{"compound": "an SnS-type monolayer of SnTe", "system": "at +4% strain along the armchair axis with the other axis held, relaxed from a polar start", "method": "r2SCAN+rVV10", "remark": "not checked against measurements", "d_min(Sn–Te) for Sn with CN = 5 [Å]": 2.90, "largest Sn–Te interatomic distance for Sn with 5 neighbours [Å]": 3.55}